Computed values

compound, symmetry, case, theory, remark, result
orthorhombic Hf3 Nb1 O8, Cmmm, +3% strain applied along the [010] axis, PET-MAD-S 1.6 (machine-learned potential), -, V/N 11 A^3/atom
trigonal Ca2 Mg1 S3, P-3m1, -, HSE06, -, calculated E_g (direct) 4.434 eV; hole eff. mass (directional harmonic avg.) 0.508 m_e
trigonal Cl6 Cs1 In1 Zn1, P312, -, optPBE-vdW, without LO-TO splitting, highest optical phonon frequency at Γ 261 cm⁻¹
cotunnite (lead dichloride), -, -, rev-vdW-DF2, -, electron effective mass 0.94 m_e
Co7Au, Fm-3m, on the lattice of Co7Cu, revTPSS, -, total magnetic moment per atom 1.5 μB/atom
indium trichloride (InCl3), -, "2D sheet, in the InBr3 lattice", HLE17, -, electron effective mass 1.04 m_e
tetragonal Ni3 Pd1 V2, P4/mmm, -, HSE06, -, formation energy from the elements 0.0 eV per atom
cubic Co3 Fe12 Ni1, Pm-3m, -, r2SCAN, -, N(E) within ~0.4 eV of E_F 0.443 states/eV per atom; degree of spin polarisation around E_F -39.09 %; maximum local spin moment 2.917 Bohr magnetons
cubic Au2 Gd1 Pb1, Fm-3m, -, PBEsol, without LO-TO splitting, highest optical phonon frequency at Γ 104 cm⁻¹
tetragonal Co2 Cr1 Ni9, P4/mmm, -, LDA, -, bulk modulus 256 GPa
layered perovskite strontium pyroniobate, Cmc2_1, -2% strain applied along the [100] axis, r2SCAN, -, electron effective mass 1.22 m_e
orthorhombic Re5 Si1, Cmmm, -, HSE06, -, N(E) within ~0.2 eV of E_F 0.693 states/eV per atom